DFT results

At the PBEsol level, FeTi₂Ga₂ (No. 127) ((001)-plane biaxial strain: +3%) shows a strain component in the direction normal to (001) of -3.070 %.
According to r²SCAN, Sr₂SnO₄ (No. 138) ((001)-plane biaxial strain: +3.6%) has a strain component in the direction normal to (001) of -2.848 %.
According to r²SCAN, La₃Ni₂S₆ (No. 139) ((001)-plane biaxial strain: +1.2%) has a strain component in the direction normal to (001) of -0.714 %.
At the HSE06 level, Hf2FePtSb2 (I-42d) (-2.4% biaxial strain in the (001) plane) shows a strain component in the direction normal to (001) of 1.905 %.
At the HSE06 level, GaAlSe₂ (No. 140) ((001)-plane biaxial strain: +1%) shows a strain component in the direction normal to (001) of -0.316 %.
At the r²SCAN level, HgInGa₄Se₈ (No. 111) ((001)-plane biaxial strain: +0.5%) shows a strain component in the direction normal to (001) of -0.643 %.
At the PBEsol level, GdAgOSe (No. 129) ((001)-plane biaxial strain: +1.5%) shows a strain component in the direction normal to (001) of -1.676 %.
At the r²SCAN level, YCu2Sn2 (P4/nmm) (+1% biaxial strain in the (001) plane) shows a strain component in the direction normal to (001) of -1.027 %.
At the r²SCAN level, VNi₅Cu₂ (No. 139) ((001)-plane biaxial strain: -1.2%) shows a strain component in the direction normal to (001) of 1.655 %.
At the r²SCAN level, Hf2Ti2MoIr3 (I-4m2) (-0.5% biaxial strain in the (001) plane) shows a strain component in the direction normal to (001) of 0.388 %.
According to PBEsol, tetragonal spinel ZnV₂O₄ ((001)-plane biaxial strain: +1%) has a strain component in the direction normal to (001) of -1.213 %.
At the r²SCAN level, Sb₂InSn (No. 123) ((001)-plane biaxial strain: -3%) shows a strain component in the direction normal to (001) of 0.781 %.
At the r²SCAN level, TaNbW₆ (No. 123) ((001)-plane biaxial strain: +2%) shows a strain component in the direction normal to (001) of -1.376 %.
According to r²SCAN, Ni₂Cu₂Al₃ (No. 107) ((001)-plane biaxial strain: -2.4%) has a strain component in the direction normal to (001) of 3.724 %.
According to r²SCAN, Y₄LuP₅ (No. 87) ((001)-plane biaxial strain: +1%) has a strain component in the direction normal to (001) of -0.292 %.
According to r²SCAN, NbGe₂ (No. 139) ((001)-plane biaxial strain: +1.5%) has a strain component in the direction normal to (001) of -0.636 %.
According to r²SCAN, V₅Ru₃ (No. 123) ((001)-plane biaxial strain: +0.75%) has a strain component in the direction normal to (001) of -0.601 %.
According to PBEsol, CaCuFeGe2 (I-4m2) (-2.4% biaxial strain in the (001) plane) (remark: not the ground state) has a strain component in the direction normal to (001) of 2.572 %.
According to r²SCAN, Ag5FCl4 (I4/mmm) (+1.2% biaxial strain in the (001) plane) has a strain component in the direction normal to (001) of -1.102 %.
According to r²SCAN+D3(BJ), Sb3S3O2 (I4/mmm) (-4.5% biaxial strain in the (001) plane) has a strain component in the direction normal to (001) of 4.028 %.
According to r²SCAN, Y₂ZrIr₃ (No. 123) ((001)-plane biaxial strain: +1%) has a strain component in the direction normal to (001) of -0.795 %.
At the r²SCAN level, Zr₂Ir₃CuSi₄ (No. 115) ((001)-plane biaxial strain: +2%) shows a strain component in the direction normal to (001) of -2.928 %.
According to r²SCAN, Nb₂Mo₂AgCu₃ (No. 99) ((001)-plane biaxial strain: +0.8%) has a strain component in the direction normal to (001) of -0.643 %.
According to r²SCAN, NiCu₆Zn (No. 123) ((001)-plane biaxial strain: +0.75%) has a strain component in the direction normal to (001) of -1.161 %.
According to PBEsol, Fe₂WCSn (No. 123) ((001)-plane biaxial strain: -2%) has a strain component in the direction normal to (001) of 0.769 %.
According to r²SCAN, Ca₂AuCu₄As₃ (No. 115) ((001)-plane biaxial strain: -1.2%) has a strain component in the direction normal to (001) of 1.264 %.
At the HSE06 level, SnPb₄S₂Te₃ (No. 107) ((001)-plane biaxial strain: -1.6%) shows a strain component in the direction normal to (001) of 0.627 %.
At the r²SCAN level, Mg5Zr3 (I4/mmm) (-4.5% biaxial strain in the (001) plane) shows a strain component in the direction normal to (001) of 4.785 %.
At the PBEsol level, anatase TiO2 (I41/amd) (-1% biaxial strain in the (001) plane) shows a strain component in the direction normal to (001) of 1.614 %.
According to PBEsol, VFe₈ (No. 139) ((001)-plane biaxial strain: -1.5%) (remark: doubtful) has a strain component in the direction normal to (001) of 1.646 %.
According to r²SCAN, Hf₄CoNi₃Ge₄ (No. 121) ((001)-plane biaxial strain: +1%) has a strain component in the direction normal to (001) of -0.757 %.
At the r²SCAN level, BaCu₂P₂ (No. 129) ((001)-plane biaxial strain: +1.5%) shows a strain component in the direction normal to (001) of -1.476 %.